| Formula | Symmetry | Theory | Maximum longitudinal piezoelectric coefficient e_33* [C/m2] | Maximum longitudinal piezoelectric coefficient d_33* [pC/N] | Highest shear-mode piezoelectric charge coefficient [pC/N] | Absolute hydrostatic piezoelectric constant d_h [pC/N] | Longitudinal g_max [mV m/N] | Largest electromechanical coupling k_t² [%] |
|---|---|---|---|---|---|---|---|---|
| Hg2AgBS4 | Pmn2_1 | r2SCAN | 0.64 | 10.8 | 19.4 | 1.7 | 65.5 | 2.2 |
| ZnS | P3m1 | r2SCAN | 0.16 | 1.7 | 3.0 | 0.2 | 21.9 | 0.2 |